Relaxed structures from a DFT study of these cases:
- an O vacancy with added F near the interface of GeO2 on Ge(001)
- an O vacancy near the interface of GeO2 on Ge(001)

They can include metastable forms and reference structures, such as a clean host or a free molecule. Learned potentials proposed many of the starting structures, and made any amorphous part.

A periodic cell (FGe124H6O62, charge -1), relaxed in r2SCAN:
193
Lattice="11.3532 0 0 0 11.3532 0 0.4811 -0.3806 28.5721" pbc="T T T"
H 4.31 9.286 0.036
O 5.046 4.755 0.1
O 5.75 0.615 0.545
O 3.157 2.822 0.801
O 8.586 8.23 0.775
H 11.136 5.419 0.994
Ge 7.185 1.373 1.298
Ge 2.02 7.44 1.307
Ge 9.756 9.482 1.31
Ge 1.967 1.645 1.422
Ge 4.279 4.008 1.511
Ge 10.179 4.358 1.533
Ge 3.859 9.166 1.473
Ge 7.466 7.112 1.654
Ge 8.592 11.195 2.633
Ge 0.187 2.746 2.741
Ge 2.953 5.629 2.735
Ge 0.192 8.409 2.661
Ge 3.057 11.179 2.686
Ge 5.913 2.783 2.836
Ge 5.744 8.357 2.832
Ge 8.753 5.601 3.025
Ge 10.079 1.258 4.067
Ge 1.536 9.886 4.136
Ge 4.495 1.242 4.151
Ge 1.566 4.189 4.179
Ge 7.196 9.854 4.159
Ge 7.274 4.165 4.304
Ge 4.42 6.903 4.253
Ge 10.232 7.046 4.263
Ge 3.037 2.719 5.52
Ge 2.988 8.423 5.545
Ge 8.731 2.688 5.579
Ge 8.696 8.458 5.558
Ge 5.869 11.247 5.648
Ge 0.129 11.259 5.573
Ge 5.836 5.545 5.696
Ge 0.227 5.582 5.672
Ge 1.591 1.327 6.955
Ge 7.315 1.303 7.03
Ge 4.423 4.094 7.042
Ge 10.13 4.13 7.011
Ge 1.651 7.008 7.039
Ge 7.303 7.018 6.997
Ge 4.424 9.807 7.001
Ge 10.098 9.843 7.025
Ge 3.007 -0.1 8.379
Ge 0.21 2.732 8.423
Ge 5.88 2.704 8.431
Ge 3.046 5.564 8.448
Ge 8.711 5.576 8.395
Ge 0.197 8.411 8.412
Ge 5.874 8.408 8.424
Ge 8.708 -0.103 8.465
Ge 4.437 1.287 9.817
Ge 7.297 4.162 9.809
Ge 10.147 6.975 9.819
Ge 1.625 9.829 9.822
Ge 10.157 1.31 9.856
Ge 1.623 4.146 9.855
Ge 4.488 6.972 9.858
Ge 7.284 9.821 9.865
Ge 8.732 2.774 11.219
Ge 3.073 8.428 11.237
Ge 8.747 8.396 11.24
Ge 0.228 -0.121 11.258
Ge 5.808 -0.142 11.251
Ge 3.058 2.717 11.254
Ge 5.899 5.538 11.268
Ge 0.207 5.569 11.252
Ge 7.245 1.354 12.546
Ge 1.649 7.007 12.627
Ge 7.332 6.969 12.639
Ge 1.684 1.259 12.672
Ge 4.466 4.132 12.704
Ge 10.156 4.15 12.684
Ge 10.18 9.805 12.675
Ge 4.443 9.812 12.756
Ge 8.66 -0.054 13.898
Ge 0.26 2.685 14.024
Ge 5.862 2.652 14.11
Ge 3.072 5.619 14.076
Ge 8.75 5.604 14.086
Ge 5.904 8.327 14.073
Ge 0.325 8.421 14.117
Ge 2.966 -0.186 14.226
Ge 10.161 1.209 15.342
Ge 7.341 9.848 15.336
Ge 1.647 4.142 15.425
Ge 7.382 4.086 15.458
Ge 10.23 6.985 15.488
Ge 4.519 1.161 15.599
Ge 4.27 7.222 15.602
Ge 1.748 9.622 15.814
Ge 5.549 5.338 16.445
Ge 9.229 8.939 16.571
Ge 11.046 10.722 16.671
Ge 3.283 2.937 16.806
Ge 9.059 2.851 16.769
Ge 11.393 5.309 16.836
Ge 5.898 10.961 16.931
O 10.145 4.127 17.303
O 4.528 4.168 17.253
Ge 2.611 7.816 17.626
H 6.75 0.461 17.879
H 0.62 5.765 18.166
O 8.469 8.607 18.165
O 10.942 0.216 18.263
O 8.51 2.189 18.325
O 2.484 2.506 18.333
Ge 4.413 9.523 18.323
F 6.3 6.588 18.449
O 3.838 11.027 19.15
O 2.195 7.26 19.418
O 6.889 4.068 19.55
O 10.658 7.494 19.703
Ge 9.194 8.456 19.74
O 5.411 8.852 19.718
Ge 8.337 3.082 19.805
O 1.05 9.744 19.772
Ge 11.074 10.873 19.846
Ge 2.677 2.98 20
Ge 6.29 7.412 20.035
O 3.969 4.16 20.063
O 9.746 4.032 20.184
Ge 0.912 8.055 20.232
O 9.615 10.036 20.38
O 1.248 3.803 20.546
O 7.912 7.667 20.634
Ge 5.57 4.431 20.658
Ge 3.99 0.183 20.792
O 11.475 0.825 20.913
O 2.975 1.589 21.011
O 8.065 1.955 21.115
O 5.647 6.139 21.059
O 5.642 0.622 21.217
Ge 11.057 3.947 21.333
O 3.499 10.221 21.837
Ge 6.565 1.869 22.011
O 1.013 8 21.976
O 5.837 3.465 22.091
O 11.012 5.497 22.093
Ge 11.24 1.128 22.614
O 10.728 2.798 22.607
O 5.646 8.355 22.598
Ge 11.672 6.796 23.016
Ge 4.385 9.493 23.139
O 10.078 -0.001 23.216
O 1.302 0.987 23.641
O 3.388 2.888 23.592
O 6.962 1.499 23.658
O 7.584 6.316 23.839
Ge 6.029 7.138 23.839
O 10.258 7.52 23.772
H 3.868 3.626 23.988
O 4.569 6.138 24.04
O 1.592 6.291 24.12
O 3.2 8.653 24.11
O 5.014 10.813 24.098
Ge 6.55 0.09 24.591
Ge 2.098 2.24 24.563
Ge 3.121 6.993 24.643
O 7.917 10.35 24.573
Ge 9.107 6.637 24.746
Ge 9.513 -0.279 24.856
O 0.977 3.533 24.899
O 9.989 5.178 25.155
O 5.977 8.242 25.213
O 10.423 9.775 25.57
H 9.48 0.979 25.699
O 2.807 1.509 25.985
Ge 11.242 4.292 26.01
O 6.402 0.674 26.239
O 8.645 7.564 26.162
O 3.087 6.834 26.385
O 1.66 10.199 26.448
Ge 7.001 8.006 26.598
O 10.409 2.982 26.834
O 11.76 7.741 26.95
Ge 11.49 9.462 26.89
Ge 2.632 0.153 27.051
O 0.872 5.118 27.208
O 6.283 6.613 27.358
O 4.174 10.766 27.427
Ge 1.703 6.66 27.477
O 6.876 9.48 27.522
Ge 5.908 10.966 27.526
O 8.141 4.393 27.624
Ge 9.344 3.236 28.219
O 10.794 9.954 28.422
O 1.768 0.658 28.484
O 8.564 1.674 28.497
Ge 6.946 5.401 28.452

A periodic cell (FGe124H6O62, net moment 1 μB), relaxed in r2SCAN:
193
Lattice="11.3532 0 0 0 11.3532 0 0.4811 -0.3806 28.5721" pbc="T T T"
O 5.001 4.847 0.083
H 4.317 9.323 0.058
O 5.777 0.575 0.541
O 8.58 8.247 0.74
O 3.161 2.84 0.772
H 11.115 5.438 0.985
Ge 7.195 1.374 1.301
Ge 2.031 7.455 1.31
Ge 9.762 9.482 1.305
Ge 1.986 1.67 1.444
Ge 4.271 4.039 1.488
Ge 10.167 4.373 1.536
Ge 3.856 9.194 1.495
Ge 7.454 7.141 1.632
Ge 8.587 11.191 2.637
Ge 0.169 2.752 2.738
Ge 2.934 5.629 2.742
Ge 0.175 8.402 2.662
Ge 3.037 11.196 2.718
Ge 5.893 2.791 2.818
Ge 5.729 8.361 2.845
Ge 8.719 5.61 3.014
Ge 10.056 1.266 4.073
Ge 1.506 9.887 4.145
Ge 4.477 1.261 4.167
Ge 1.533 4.195 4.191
Ge 7.175 9.861 4.17
Ge 7.24 4.173 4.301
Ge 4.389 6.909 4.263
Ge 10.197 7.048 4.27
Ge 2.994 2.716 5.533
Ge 8.683 2.683 5.584
Ge 2.939 8.414 5.563
Ge 8.651 8.451 5.571
Ge 11.436 11.25 5.581
Ge 5.788 5.535 5.702
Ge 0.177 5.576 5.684
Ge 5.835 11.249 5.661
Ge 1.537 1.321 6.967
Ge 10.071 4.126 7.025
Ge 7.241 7.012 7.01
Ge 4.373 9.81 7.012
Ge 10.042 9.841 7.042
Ge 7.267 1.306 7.055
Ge 4.369 4.092 7.061
Ge 1.59 7.002 7.066
Ge 11.49 2.712 8.436
Ge 8.629 5.556 8.409
Ge 5.799 8.394 8.438
Ge 11.465 8.391 8.435
Ge 2.936 11.237 8.392
Ge 5.809 2.691 8.456
Ge 2.972 5.542 8.47
Ge 8.642 11.236 8.489
Ge 4.352 1.276 9.84
Ge 7.215 4.151 9.844
Ge 10.039 6.958 9.846
Ge 1.546 9.811 9.835
Ge 10.081 1.301 9.886
Ge 1.537 4.123 9.88
Ge 4.406 6.957 9.879
Ge 7.203 9.808 9.887
Ge 2.958 2.686 11.287
Ge 8.64 2.752 11.255
Ge 5.795 5.516 11.302
Ge 11.441 5.534 11.263
Ge 2.965 8.393 11.257
Ge 8.615 8.356 11.283
Ge 5.72 11.196 11.268
Ge 11.495 11.199 11.274
Ge 7.131 1.346 12.58
Ge 1.517 6.97 12.636
Ge 1.577 1.224 12.711
Ge 4.349 4.117 12.737
Ge 10.049 4.135 12.732
Ge 7.196 6.938 12.723
Ge 10.072 9.774 12.675
Ge 4.341 9.784 12.76
Ge 8.552 -0.095 13.889
Ge 11.499 2.645 14.061
Ge 5.752 2.659 14.142
Ge 2.876 5.554 14.089
Ge 5.735 8.319 14.148
Ge 11.512 8.345 14.128
Ge 8.628 5.568 14.158
Ge 2.914 11.149 14.24
Ge 10.006 1.192 15.345
Ge 7.267 9.803 15.35
Ge 1.52 4.074 15.502
Ge 7.206 4.098 15.52
Ge 4.41 1.165 15.632
Ge 10.112 6.945 15.584
Ge 4.184 6.996 15.611
Ge 1.507 9.704 15.735
Ge 9.109 8.911 16.663
Ge 10.872 10.751 16.724
Ge 8.867 2.81 16.752
Ge 5.504 5.331 16.762
Ge 3.194 2.91 16.888
Ge 11.249 5.225 16.905
Ge 5.949 11.078 16.901
O 9.929 4.106 17.282
Ge 2.839 8.28 17.336
O 4.483 4.033 17.374
H 6.798 0.593 17.83
O 11.015 0.28 18.288
O 8.435 2.117 18.341
H 0.443 5.574 18.274
F 5.932 6.184 18.27
O 8.315 8.681 18.272
Ge 4.583 9.71 18.395
O 2.461 2.539 18.474
O 2.006 7.312 18.673
O 3.9 -0.212 19.226
O 7.092 4.175 19.609
O 10.574 7.519 19.574
O 1.131 9.686 19.647
Ge 8.456 3.059 19.801
Ge 9.174 8.568 19.777
O 5.374 8.854 19.797
Ge 11.225 10.887 19.837
Ge 0.91 7.967 19.875
Ge 2.822 3.11 20.079
O 9.99 3.84 20.061
O 4.1 4.314 20.086
O 9.743 10.107 20.385
O 1.441 3.941 20.741
Ge 5.727 4.514 20.652
Ge 6.256 7.797 20.793
Ge 4.105 0.299 20.866
O 0.45 0.732 20.942
O 7.982 7.932 20.894
O 3.198 1.754 21.123
O 8.179 1.988 21.158
O 5.816 6.174 21.232
O 5.784 0.61 21.284
Ge 11.162 3.879 21.35
O 1.255 7.616 21.558
O 3.596 10.287 21.854
Ge 6.675 1.922 22.039
O 5.919 3.496 22.065
O 10.894 5.395 22.143
O 5.756 8.355 22.529
Ge 11.458 1.066 22.624
O 10.829 2.69 22.577
Ge 0.422 6.72 22.817
O 10.313 -0.097 23.193
Ge 4.456 9.562 23.163
O 1.518 1.006 23.65
O 10.437 7.557 23.625
O 7.023 1.59 23.703
O 3.518 2.978 23.717
O 7.735 6.33 23.73
Ge 6.149 7.045 23.839
O 1.704 6.27 23.934
O 4.663 6.117 23.978
O 3.309 8.614 24.035
O 5.154 10.814 24.117
H 4.043 3.634 24.19
O 8.033 10.414 24.49
Ge 6.678 0.152 24.613
Ge 2.204 2.288 24.628
Ge 9.276 6.699 24.64
Ge 3.186 6.947 24.576
Ge 9.651 -0.271 24.813
O 0.989 3.511 24.881
O 10.088 5.235 25.122
O 6.091 8.25 25.1
H 9.631 1.025 25.6
O 10.461 9.762 25.586
Ge 11.281 4.297 26.008
O 8.747 7.627 26.029
O 2.865 1.572 26.074
O 6.505 0.686 26.261
O 3.133 6.777 26.303
O 1.691 10.257 26.401
Ge 7.106 8.015 26.521
O 10.404 3.013 26.817
O 0.504 7.747 26.864
Ge 11.559 9.463 26.886
Ge 2.686 0.162 27.074
O 0.932 5.113 27.189
O 6.384 6.593 27.209
O 4.236 10.738 27.329
O 6.932 9.472 27.449
Ge 1.767 6.656 27.455
Ge 5.959 10.953 27.515
O 8.118 4.368 27.624
Ge 9.345 3.241 28.22
Ge 6.946 5.426 28.419
O 10.863 9.924 28.422
O 1.823 0.595 28.522
O 8.582 1.667 28.497

A periodic cell (FGe124H6O62, net moment 1 μB), relaxed in r2SCAN:
193
Lattice="11.3532 0 0 0 11.3532 0 0.4811 -0.3806 28.5721" pbc="T T T"
O 4.969 4.805 0.103
H 4.306 9.293 0.066
O 5.843 0.413 0.519
O 3.126 2.789 0.826
O 8.551 8.231 0.776
H 11.111 5.397 1
Ge 7.192 1.311 1.274
Ge 2.025 7.415 1.299
Ge 9.741 9.461 1.313
Ge 1.938 1.623 1.476
Ge 4.25 3.997 1.508
Ge 10.144 4.338 1.526
Ge 3.835 9.165 1.497
Ge 7.402 7.106 1.595
Ge 0.166 8.365 2.651
Ge 3.016 11.153 2.737
Ge 8.581 11.167 2.657
Ge 0.14 2.733 2.765
Ge 5.882 2.73 2.799
Ge 2.92 5.603 2.754
Ge 5.706 8.332 2.85
Ge 8.681 5.581 2.989
Ge 10.039 1.238 4.099
Ge 4.461 1.226 4.169
Ge 1.517 4.174 4.202
Ge 1.484 9.841 4.16
Ge 7.157 9.832 4.173
Ge 7.223 4.126 4.285
Ge 4.372 6.88 4.277
Ge 10.166 7.016 4.25
Ge 2.986 2.694 5.541
Ge 8.666 2.663 5.6
Ge 2.927 8.386 5.587
Ge 8.642 8.426 5.574
Ge 11.429 11.222 5.598
Ge 5.784 5.499 5.699
Ge 0.151 5.558 5.684
Ge 5.82 11.221 5.669
Ge 1.532 1.297 6.977
Ge 10.058 4.107 7.036
Ge 7.235 6.981 7.009
Ge 4.363 9.788 7.028
Ge 7.249 1.282 7.066
Ge 4.364 4.07 7.07
Ge 1.564 6.973 7.079
Ge 10.031 9.814 7.054
Ge 11.488 2.697 8.443
Ge 8.628 5.546 8.427
Ge 5.799 8.369 8.442
Ge 2.937 11.225 8.412
Ge 5.807 2.678 8.478
Ge 2.971 5.527 8.483
Ge 11.46 8.38 8.463
Ge 8.637 11.221 8.501
Ge 4.351 1.263 9.866
Ge 10.079 1.291 9.895
Ge 1.537 4.103 9.89
Ge 7.217 4.144 9.863
Ge 4.403 6.95 9.893
Ge 10.035 6.946 9.876
Ge 1.548 9.801 9.857
Ge 7.2 9.783 9.889
Ge 2.963 2.687 11.314
Ge 8.652 2.751 11.272
Ge 5.798 5.519 11.321
Ge 11.467 5.531 11.285
Ge 2.974 8.39 11.285
Ge 8.619 8.361 11.309
Ge 5.73 11.174 11.28
Ge 11.499 11.199 11.292
Ge 7.144 1.326 12.575
Ge 1.575 1.224 12.738
Ge 10.074 4.134 12.745
Ge 7.193 6.946 12.744
Ge 1.544 6.965 12.677
Ge 10.081 9.781 12.701
Ge 4.351 4.127 12.758
Ge 4.349 9.779 12.792
Ge 8.573 -0.075 13.916
Ge 5.755 2.643 14.115
Ge 11.521 2.659 14.107
Ge 11.533 8.357 14.149
Ge 2.928 5.583 14.158
Ge 8.659 5.583 14.152
Ge 5.748 8.326 14.204
Ge 2.933 -0.18 14.274
Ge 10.016 1.21 15.392
Ge 7.201 4.098 15.438
Ge 7.274 9.833 15.374
Ge 1.556 4.093 15.545
Ge 10.122 6.967 15.6
Ge 4.424 1.205 15.66
Ge 4.288 6.96 15.724
Ge 1.531 9.716 15.757
Ge 8.838 2.862 16.736
Ge 9.119 8.938 16.676
Ge 10.89 10.764 16.757
Ge 3.257 2.975 16.949
Ge 11.262 5.249 16.924
Ge 5.713 5.344 16.927
Ge 5.954 11.118 16.925
O 9.905 4.163 17.245
O 4.589 4.045 17.397
Ge 2.93 8.352 17.371
H 6.828 0.65 17.814
O 10.985 0.289 18.326
O 8.3 2.271 18.332
H 0.424 5.561 18.312
O 8.308 8.735 18.267
O 2.525 2.675 18.542
Ge 4.598 9.843 18.506
O 1.987 7.348 18.588
O 3.831 -0.071 19.244
F 5.785 6.81 19.234
O 10.544 7.531 19.511
O 1.124 9.677 19.609
Ge 8.436 3.152 19.827
O 7.124 4.353 19.786
Ge 0.882 7.96 19.821
Ge 9.137 8.571 19.791
Ge 11.224 10.874 19.867
O 10.046 3.792 20.019
O 5.441 9.255 19.969
Ge 2.888 3.223 20.158
O 4.174 4.436 20.227
O 9.753 10.087 20.423
Ge 6.18 7.812 20.647
O 1.471 4.032 20.777
Ge 4.082 0.365 20.91
Ge 5.778 4.588 20.892
O 7.92 7.943 20.862
O 0.494 0.686 20.979
O 8.173 2.035 21.146
O 3.221 1.853 21.186
O 5.774 0.65 21.295
Ge 11.18 3.882 21.346
O 1.22 7.565 21.493
O 5.965 6.205 21.635
O 3.524 10.401 21.922
Ge 6.704 1.904 22.079
O 10.837 5.385 22.13
O 5.944 3.472 22.217
O 5.648 8.389 22.419
Ge 11.465 1.051 22.649
O 10.855 2.68 22.56
Ge 11.714 6.726 22.788
Ge 4.435 9.552 23.135
O 10.297 -0.097 23.205
Ge 6.064 6.868 23.516
O 10.355 7.549 23.567
O 1.503 0.996 23.702
O 7.117 1.496 23.707
O 7.703 6.201 23.684
O 3.549 2.944 23.804
O 4.519 6.035 23.889
O 1.615 6.315 23.943
O 3.245 8.621 23.985
H 3.901 3.778 24.14
O 5.149 10.761 24.149
Ge 3.143 6.958 24.531
O 8.032 10.327 24.512
Ge 6.685 0.078 24.613
Ge 9.196 6.654 24.567
Ge 2.187 2.293 24.662
Ge 9.64 11.018 24.82
O 0.987 3.538 24.869
O 6.003 8.044 24.878
O 10.082 5.244 25.108
H 9.612 0.939 25.641
O 10.48 9.695 25.565
Ge 11.262 4.308 25.991
O 8.649 7.573 25.961
O 2.773 1.58 26.144
O 6.499 0.633 26.259
O 3.086 6.809 26.272
Ge 6.96 7.892 26.324
O 1.671 10.209 26.456
O 10.392 3.01 26.802
Ge 11.522 9.436 26.915
O 11.799 7.721 26.993
Ge 2.631 0.15 27.11
O 6.288 6.498 27.133
O 0.921 5.092 27.196
O 6.747 9.33 27.289
Ge 1.758 6.633 27.442
O 4.187 10.769 27.41
Ge 5.927 10.876 27.476
O 8.085 4.324 27.628
Ge 9.33 3.21 28.2
Ge 6.894 5.401 28.364
O 10.779 9.932 28.424
O 8.583 1.63 28.491
O 1.758 0.561 28.564

A periodic cell (FGe124H6O62, charge -1), relaxed in r2SCAN:
193
Lattice="11.3532 0 0 0 11.3532 0 0.4811 -0.3806 28.5721" pbc="T T T"
O 4.964 4.856 0.117
H 4.313 9.255 0.056
O 5.94 0.356 0.522
O 3.13 2.837 0.834
O 8.555 8.267 0.795
H 11.109 5.434 1.018
Ge 7.228 1.312 1.28
Ge 2.033 7.419 1.308
Ge 9.754 9.487 1.315
Ge 1.927 1.666 1.443
Ge 4.264 4.032 1.514
Ge 10.144 4.37 1.534
Ge 3.832 9.173 1.486
Ge 7.396 7.13 1.571
Ge 0.179 8.386 2.645
Ge 3.01 11.181 2.694
Ge 8.611 11.192 2.674
Ge 5.897 2.747 2.78
Ge 0.15 2.77 2.764
Ge 2.938 5.63 2.77
Ge 5.711 8.36 2.838
Ge 8.672 5.616 2.981
Ge 4.457 1.254 4.14
Ge 10.057 1.275 4.103
Ge 1.491 9.876 4.142
Ge 1.527 4.207 4.203
Ge 10.164 7.049 4.239
Ge 7.163 9.86 4.163
Ge 7.225 4.153 4.274
Ge 4.387 6.917 4.278
Ge 2.997 2.727 5.53
Ge 8.675 2.702 5.591
Ge 2.937 8.428 5.573
Ge 8.649 8.462 5.566
Ge 0.093 11.257 5.592
Ge 5.822 11.259 5.645
Ge 5.795 5.532 5.693
Ge 0.155 5.597 5.672
Ge 1.546 1.335 6.968
Ge 7.251 1.319 7.046
Ge 10.065 4.148 7.024
Ge 7.245 7.017 6.998
Ge 4.37 9.83 7.011
Ge 10.039 9.854 7.042
Ge 4.371 4.109 7.061
Ge 1.569 7.017 7.063
Ge 2.949 -0.087 8.401
Ge 0.146 2.74 8.426
Ge 8.641 5.589 8.416
Ge 5.809 8.414 8.421
Ge 8.644 -0.088 8.483
Ge 5.818 2.72 8.464
Ge 2.977 5.574 8.468
Ge 11.471 8.424 8.451
Ge 4.36 1.309 9.848
Ge 7.229 4.189 9.847
Ge 1.557 9.849 9.845
Ge 10.088 1.336 9.876
Ge 1.543 4.15 9.873
Ge 4.41 7.006 9.872
Ge 10.046 6.991 9.862
Ge 7.208 9.825 9.87
Ge 5.74 -0.133 11.255
Ge 11.509 -0.102 11.276
Ge 2.968 2.734 11.293
Ge 8.672 2.802 11.255
Ge 5.808 5.577 11.289
Ge 11.475 5.579 11.271
Ge 2.984 8.446 11.275
Ge 8.634 8.412 11.293
Ge 7.163 1.366 12.539
Ge 1.58 1.28 12.725
Ge 4.357 4.19 12.716
Ge 10.092 4.183 12.738
Ge 1.548 7.017 12.657
Ge 7.203 6.996 12.72
Ge 10.098 9.829 12.686
Ge 4.354 9.851 12.779
Ge 8.59 -0.025 13.895
Ge 5.768 2.698 14.044
Ge 11.544 2.718 14.112
Ge 2.923 5.628 14.129
Ge 8.67 5.635 14.134
Ge 11.549 8.41 14.138
Ge 5.762 8.393 14.164
Ge 2.936 -0.105 14.273
Ge 7.287 9.888 15.346
Ge 10.031 1.26 15.376
Ge 7.228 4.102 15.384
Ge 4.436 1.326 15.619
Ge 1.581 4.15 15.569
Ge 10.127 7.023 15.586
Ge 4.234 7.078 15.655
Ge 1.542 9.773 15.754
Ge 8.86 2.9 16.742
Ge 5.635 5.378 16.659
Ge 9.126 8.989 16.661
Ge 10.887 10.805 16.746
Ge 5.949 -0.132 16.831
Ge 11.267 5.313 16.921
Ge 3.306 3.073 17.005
O 9.926 4.205 17.22
Ge 2.94 8.443 17.401
O 4.567 4.234 17.483
H 6.84 0.73 17.723
F 6.62 6.178 17.866
O 8.338 8.814 18.23
O 10.947 0.295 18.324
O 8.341 2.262 18.305
H 0.42 5.624 18.311
Ge 4.66 9.954 18.433
O 2.591 2.684 18.572
O 1.975 7.429 18.577
O 3.784 -0.049 19.205
O 10.538 7.577 19.464
O 5.707 9.409 19.701
O 1.096 9.728 19.655
Ge 0.855 8.005 19.833
Ge 9.068 8.551 19.806
Ge 8.422 3.053 19.862
O 7.027 4.115 19.893
Ge 11.148 10.881 19.881
O 10.008 3.758 20.055
Ge 2.894 3.118 20.25
Ge 6.03 7.647 20.268
O 4.187 4.289 20.413
O 9.702 10.075 20.439
O 1.443 3.909 20.809
O 7.832 7.872 20.768
Ge 4.088 0.244 20.9
O 0.356 0.742 20.977
O 8.25 1.813 21.084
Ge 5.786 4.352 21.131
O 5.798 0.465 21.232
O 3.179 1.699 21.223
Ge 11.149 3.852 21.379
O 1.208 7.563 21.491
O 6.128 5.849 21.888
O 3.545 10.245 21.859
Ge 6.804 1.623 22.047
O 10.853 5.382 22.126
O 5.962 3.11 22.334
O 5.561 8.204 22.347
O 10.787 2.692 22.631
Ge 11.36 1.046 22.663
Ge 11.73 6.717 22.802
Ge 4.463 9.388 23.082
O 10.211 -0.12 23.222
Ge 6.083 6.758 23.453
O 7.334 1.156 23.628
O 10.391 7.543 23.606
O 1.413 0.957 23.7
O 3.483 2.942 23.739
O 7.753 6.161 23.837
O 4.52 5.972 24.003
O 1.622 6.279 23.956
O 3.231 8.591 24.026
H 3.814 3.782 24.088
O 5.17 10.66 24.062
Ge 6.716 -0.139 24.599
Ge 2.168 2.239 24.62
Ge 9.234 6.661 24.626
Ge 3.155 6.925 24.554
O 8.078 10.116 24.678
O 6.045 8.014 24.808
O 1.01 3.501 24.918
Ge 9.645 10.935 24.859
O 10.151 5.271 25.186
O 10.672 9.699 25.522
H 9.578 0.837 25.708
O 2.826 1.462 26.041
Ge 11.302 4.291 26.029
O 8.703 7.592 26.035
O 6.481 0.54 26.204
O 3.056 6.829 26.31
Ge 6.979 7.874 26.258
O 1.799 10.05 26.647
O 10.415 2.996 26.831
Ge 11.561 9.393 26.96
Ge 2.651 0.133 27.128
O 6.303 6.472 27.074
O 11.749 7.673 27.135
O 0.968 5.043 27.254
O 6.667 9.256 27.297
Ge 1.761 6.608 27.476
Ge 5.95 10.845 27.485
O 8.079 4.3 27.648
O 4.21 10.876 27.603
Ge 9.347 3.214 28.21
Ge 6.901 5.422 28.33
O 10.752 9.961 28.416
O 1.723 0.685 28.511
O 8.623 1.627 28.504
